Computed values

Task: estimate the r2SCAN result for the (110) surface plane of Ca4AgCuN2 in Amm2, orthorhombic (5.7 Å thick film).
Answer: electron affinity (EA) 2.93 eV

Q: What does r2SCAN give for HfTiS2 in Imm2, orthorhombic?
A: The volume is 16.1 Å^3/atom.

Q: What does r2SCAN give for neutral antisite iron on the strontium sublattice in cubic SrFeO3 (35 atoms per supercell)?
A: The near-Fermi-level density of states (DOS, window half-width ≈ 0.4 eV) is 0.228 states/eV per atom, the DOS spin polarization near E_F is -15.19 %, the total spin magnetic moment of the cell is 32.8 μB and the highest spin moment of any atom is 3.865 μB.

Q: What does PBEsol+DMFT give for the (110) surface plane of Ni3CuAl2 in P4/mmm, tetragonal (4.1 Å thick film)?
A: The largest long-lived d-shell local moment in the paramagnetic state is 0.055 μB, the max. instantaneous d moment is 0.961 μB and the quasiparticle mass enhancement factor m*/m_b is 1.261.

Task: estimate the r2SCAN result for Ag substituting for In in LaPtPdIn in R3m (1 in 8).
Answer: lattice parameter a 4.637 Å, unit-cell edge length c 14.31 Å, doped-site bond distance d_avg, averaged over the 6 nearest neighbours 2.766 Å and relative change in mean atomic volume -0.597 %

Task: estimate the MS-PBEl result for CsKUBr6 in F-43m, cubic.
Answer: magnetic moment 0.22 μB per atom

Q: What does PBEsol+DMFT give for the neutral titanium vacancy in CrTi2ZrN4 in I4/mmm, tetragonal (32 atoms per supercell)?
A: The largest long-lived d-shell local moment in the paramagnetic state is 2.640 μB and the max. instantaneous d moment is 2.991 μB.

Task: estimate the PBEsol result for the (11-20) surface plane of TaNb2C2 in R-3m, rhombohedral (9.4 Å thick film).
Answer: E_surf 3.49 J/m²